transition-state theory on r2SCAN+rVV10 gives the reaction Si-O + HBr → Si-Br + H-O of one molecule with one Si-O bond in amorphous SiOₓ with x = 1.75 (modelled as Si40O70) (at one 1.64 Å bond picked for a low product, with the attacked Si bonded to 4 O, and the leaving O to 2 Si at an angle of 128° to the bond) (remark: not checked against measurements; the glass is a bond-switching model; other bonds change too; a higher saddle may lie on the way; no tunnelling or back reaction) a common logarithm of the preexponential factor A in s⁻¹ (T = 25 °C, zero-point contribution included) of 12.2, a log10 of the rate constant in s⁻¹ from the pre-reaction complex at 400 °C of -7.6, a log₁₀ of the pseudo-first-order rate constant per bond in s⁻¹, in equilibrium with gas at 1 bar and 400 °C of -14.1, a common logarithm of the preexponential factor A in s⁻¹ (T = 400 °C, zero-point contribution included) of 12.2, a log10 of the rate constant in s⁻¹ from the pre-reaction complex at 900 °C of 0.9 and a log₁₀ of the pseudo-first-order rate constant per bond in s⁻¹, in equilibrium with gas at 1 bar and 900 °C of -5.8. transition-state theory on r2SCAN+rVV10 gives the reaction Si-Si + HCl → Si-Cl + H-Si of one molecule with one Si-Si bond in a-Si:H with C_H = 10 at.% (simulation cell: H12Si108) (attack on Si with 4 Si neighbours at one 2.33 Å bond chosen for a low-lying transition state, the departing Si having 4 Si neighbours at 89°, 111° and 134° to the bond) (remark: not checked against measurements; a learned potential made the glass; other bonds change too; no tunnelling or back reaction) a common logarithm of the preexponential factor A in s⁻¹ (T = 25 °C, zero-point contribution included) of 13.4, a log10 of the rate constant in s⁻¹ from the pre-reaction complex at 400 °C of 8.2, a common logarithm of the preexponential factor A in s⁻¹ (T = 400 °C, zero-point contribution included) of 12.7, a log10 of the rate constant in s⁻¹ from the pre-reaction complex at 900 °C of 9.9 and a common logarithm of the preexponential factor A in s⁻¹ (T = 900 °C, zero-point contribution included) of 12.5. transition-state theory on r2SCAN+rVV10 predicts that the reaction Si-OH + CH3OH → Si-OCH3 + H2O of one molecule with one Si-OH bond in amorphous SiO2 with one OH group to six Si (modelled as Si36O75H6) (at one 1.61 Å bond picked for a low transition state, with the attacked Si bonded to 4 O, and the leaving O to 1 H and 1 Si at an angle of 120° to the bond) (remark: not checked against measurements; the glass is a bond-switching model; no tunnelling or back reaction) has a common logarithm of the preexponential factor A in s⁻¹ (T = 900 °C, zero-point contribution included) of 13.4. transition-state theory on r2SCAN+rVV10 predicts that the reaction B-N + H2S → B-SH + H-N of one molecule with one B-N bond in amorphous sp²-bonded BN (at one 1.48 Å bond picked for a low transition state and for a low product, with the attacked B bonded to 3 N, and the leaving N to 3 B at angles of 102° and 143° to the bond) (remark: not checked against measurements; the glass is a bond-switching model; the highest of 2 saddles; no tunnelling or back reaction) has a common logarithm of the preexponential factor A in s⁻¹ (T = 900 °C, zero-point contribution included) of 11.5. transition-state theory on r2SCAN+rVV10 gives the reaction Si-N + H2 → Si-H + H-N of one molecule with one Si-N bond in Hf2Si2O5N2 in non-crystalline form (one representative 1.69 Å bond, attacked Si coordinated by 2 O and 2 N, leaving N by 3 Si at 120° and 151° to that bond) (remark: not checked against measurements; a learned potential made the glass; other bonds change too; the attacked bond doesn't fully break; no tunnelling or back reaction) a common logarithm of the preexponential factor A in s⁻¹ (T = 25 °C, zero-point contribution included) of 11.1, a common logarithm of the preexponential factor A in s⁻¹ (T = 400 °C, zero-point contribution included) of 11.1 and a common logarithm of the preexponential factor A in s⁻¹ (T = 900 °C, zero-point contribution included) of 11.0. transition-state theory on r2SCAN+rVV10 gives the reaction Si-N + HCl → Si-Cl + H-N of one molecule with one Si-N bond in amorphous hydrogenated silicon-rich nitride (SiN:H) with 13 atomic percent hydrogen (simulation cell Si52N56H16) (single site chosen for low TS energy: bond length 1.76 Å, attacked Si bound to 3 N and 1 Si, leaving N bound to 3 Si, Si–N–Si angles of 106° and 117° to the reacting bond) (remark: not checked against measurements; the glass is a bond-switching model; the highest of 2 saddles; the attacked bond doesn't fully break; no tunnelling or back reaction) a common logarithm of the preexponential factor A in s⁻¹ (T = 900 °C, zero-point contribution included) of 12.5. transition-state theory on r2SCAN+rVV10 predicts that the reaction Ge-Se + HBr → Ge-Br + H-Se of one molecule with one Ge-Se bond in GeSe2 in non-crystalline form (single 2.5 Å bond picked for low TS energy, attacked Ge 3-fold coordinated by Se, leaving Se 2-fold coordinated by Ge, bond angle at that Se 93°) (remark: not checked against measurements; a learned potential made the glass; no tunnelling or back reaction) has a common logarithm of the preexponential factor A in s⁻¹ (T = 900 °C, zero-point contribution included) of 12.0. transition-state theory on r2SCAN+rVV10 gives the reaction Ge-Ge + H2O → Ge-OH + H-Ge of one molecule with one Ge-Ge bond in GeSe in non-crystalline form (scission of a representative 2.47 Å Ge–Ge bond, attacked end attached to 2 Se and 2 Ge, leaving end to 2 Se and 2 Ge at 91°, 102° and 151° relative to the scissile bond) (remark: not checked against measurements; a learned potential made the glass; no tunnelling or back reaction) a common logarithm of the preexponential factor A in s⁻¹ (T = 900 °C, zero-point contribution included) of 12.7.